[HSE06 on r2SCAN geometries] amorphous In-Zn mixed oxide with a molar In-to-Zn ratio of 2:1, O atom (of a hydroxyl; neighbours In at 2.08 Å (which has 5 O), In at 2.10 Å (5 O); H at 0.997 Å; 1.0 Å from the defect) at interstitial H (charge +1; as a hydroxyl; nearest metals Zn at 2.5 Å, In at 2.6 Å, In at 2.7 Å, In at 3.1 Å and Zn at 3.1 Å) (remark: such values missed their lab check; a learned potential made the glass; includes a lasting rearrangement of the glass; the sign means little, as η is near 1): quadrupole coupling C_Q of ¹⁷O = 5.72 MHz, field-gradient asymmetry η = 0.80